Computed values

orthorhombic SrLaCo intermetallic (Cmcm, no. 63), (100) surface, 7.8 Å slab | PBEsol | density of states within about 0.2 eV of the Fermi level 1.111 states/eV per atom | spin polarisation near the Fermi level 4.32 % | largest spin moment on one atom 0.533 μB
cubic Ir₂AuTe₄ (iridium gold telluride) (Fd-3m, no. 227), iodine incorporated on the tellurium sublattice (ITe), substituted fraction x = 1/32 | HSE06 | substitution energy 0.47 eV
tetragonal tin selenide (SnSe) (I4/m, no. 87), copper incorporated on the tin sublattice (CuSn), substituted fraction x = 1/12 | r2SCAN | lattice constant c 3.948 Å | mean distance from the doped site to its 4 nearest neighbours 2.464 Å | change in volume per atom -2.459 %
triclinic CsH₂N (P1, no. 1) | WC | calculated widest gap near the Fermi level 1.861 eV | calculated gap between filled and empty levels 1.861 eV
tetragonal Pt₂Pd₃Cu intermetallic (P4/mmm, no. 123), neutral platinum vacancy (VPt), cell size N_atoms = 54 | HSE12 | density of states within about 0.4 eV of the Fermi level 0.681 states/eV per atom
rhombohedral ordered Mg₀.₂₅Hg₀.₇₅Te (R3m, no. 160), cadmium incorporated on the mercury sublattice (CdHg) (site 2 of 3), 16.7% Cd doping | HSE06 | calculated widest gap near the Fermi level 0.537 eV | calculated gap between filled and empty levels 0.537 eV
triclinic ordered KIn₀.₂₅Ga₀.₇₅S₂ (P1, no. 1) | r2SCAN | hole mass (harmonic mean over directions) 1.121 m_e | energy of mixing from KInS2 and KGaS2 in the Pna21 structure 2.796 meV/atom
tetragonal ordered Sn₀.₁₂₅Si₀.₈₇₅ (I-42m, no. 121) | GFN1-xTB (tight binding) | calculated gap between filled and empty levels 0.000 eV
In5AsSb4 (R-3m) | PBEsol | lowest optical phonon at the zone centre (negative if imaginary) 38.05 cm⁻¹
SbSe₃Si, neutral selenium vacancy (VSe) in a sheet, cell size N_atoms = 30 | HISS+SOC | calculated widest gap near the Fermi level 1.342 eV | calculated gap between filled and empty levels 1.342 eV
half-Heusler RuSbV(110) surface, 12.7 Å slab | HISS (remark: doubtful: it includes the strain energy of another functional's geometry) | surface energy 1.92 J/m²
tetragonal KMnTe₂ (potassium manganese telluride) (I-4m2, no. 119) | HSE06 | density of states within about 0.2 eV of the Fermi level 0.275 states/eV per atom | spin polarisation near the Fermi level 100 % | largest spin moment on one atom 4.335 μB
Ni4Al (Imma) | LDA | density of states within about 0.2 eV of the Fermi level 1.070 states/eV per atom | spin polarisation near the Fermi level -26.81 % | largest spin moment on one atom 0.186 μB
SrAlNbO5 (C2/c), neutral Al vacancy, 32-atom cell | mBEEF | net spin moment of the cell 3.001 μB | largest spin moment on one atom 0.669 μB
orthorhombic Ag₂In intermetallic (Pnma, no. 62) | r2SCAN | density of states within about 0.4 eV of the Fermi level 0.276 states/eV per atom
tetragonal TiNiAl₅ intermetallic (P4/mmm, no. 123), zinc incorporated on the nickel sublattice (ZnNi), substituted fraction x = 1/4 | SevenNet-0 (machine-learned potential) | substitution energy 1.81 eV